According to DFT-r2SCAN, a substitutional fluorine impurity (F_O) in amorphous In-Ga-Zn-O of composition In:Ga:Zn = 3:2:1 (O site, d(O–Ga) = 1.85, 1.88 Å and d(O–In) = 2.20 Å in the pristine structure, E<sub>F</sub> = E<sub>CBM</sub>, chemical potentials from ½F<sub>2</sub> and ½O<sub>2</sub>) (remark: a learned potential made the glass; not checked against measurements; one site in one model) has an E<sub>f</sub> (q = +1) of -0.92 eV.

According to RPA@PBEsol//r2SCAN+rVV10, BCl<sub>3</sub>/a-SiO<sub>2</sub> with 4.1 surface OH groups per nm² (0.69 intact molecules per nm²) (remark: not checked against measurements; one small patch, and a learned potential made the glass; the surface is metastable, as it has a lower form) has an electronic adsorption energy ΔE<sub>ads</sub>, exothermic negative of -0.63 eV.

At the r2SCAN+rVV10 level, the reaction HfCp2Me2 → Hf(C5H5)2Me* + Me* (HfCp2Me2 = bis(cyclopentadienyl)dimethylhafnium) at a full inhibitor layer of butylphosphonic acid (bound by BuPO3H2 → PC4H10O3* + ½ H2; 5.4 per nm²), less one molecule per cell, on clean (110) facet of W (A = 1.48 nm² per cell) (remark: not checked against measurements; from a constrained structure, not a true saddle; its electronic state is in doubt; the inhibitors move aside, over an unknown barrier; the reference layer relaxed to a lower form) shows an activation barrier relative to the adsorbed state of 6.05 eV.

At the DD-RSH-CAM level, interstitial P in HfO2 in Pca21 shows a d<sub>NN</sub>(P–O) at q = +5 of 1.67 Å, a d<sub>NN</sub>(P–O) at q = +3 of 1.55 Å, a d<sub>NN</sub>(P–O) at q = +1 of 1.61 Å, a d<sub>NN</sub>(P–O) at q = -1 of 1.68 Å and a d<sub>NN</sub>(P–Hf) at q = -3 of 2.38 Å.

According to r2SCAN with semicore states, a Ga atom (bonded to 6 O at 1.89 to 2.07 Å) in amorphous indium gallium oxide with an atomic In:Ga ratio of 1:2 (pristine, quenched model 2) (remark: such values missed their lab check; a learned potential made the glass) has a ⁷¹Ga QCC (C_Q) of -17.3 MHz.

According to PBEsol ΔSCF on HSE06 geometries, an O atom (bonded to 1 Si at 1.60 Å and 1 Ga at 1.82 Å with an angle of 142°; 1.5 Å into the amorphous SiO2 from the interface) in a stack of amorphous SiO2 on β-Ga2O3(-201) (remark: atoms' shifts narrowly missed their lab check; one small model of the interface; includes this model's interface dipole) has an O 1s core-level shift (CLS) referenced to the mean binding energy within the β-phase Ga<sub>2</sub>O<sub>3</sub> of -0.04 eV, an initial-state part of the O 1s shift (relative to the mean line inside the β-Ga2O3) of -0.89 eV and a final-state (screening) part of the O 1s shift (relative to the mean line inside the β-Ga2O3) of 0.85 eV.

According to HISS, interstitial H in amorphous In-Ga-Zn oxide (In:Ga:Zn = 2:1:2) (161-atom sample no. 5, Fermi level at the conduction band minimum, against ½H2) (remark: a learned potential made the glass; not checked against measurements) has a formation energy E^f[X^q] of the lowest-energy site, q = +1 of -0.97 eV and a formation energy at the most stable site in charge state -1 (hydride only at charge -1) of 0.13 eV.

According to r2SCAN on HSE06 geometries, Pt on Si's site in diamond cubic Si in Fd-3m (charge +1, spin 1/2, about C3v symmetry, nucleus: Si with 3 Si at 2.35 to 2.36 Å and 1 Pt at 2.37 Å, with the most spin) has a spin-up minus spin-down electron count in the atom's Voronoi cell of 0.216 electrons.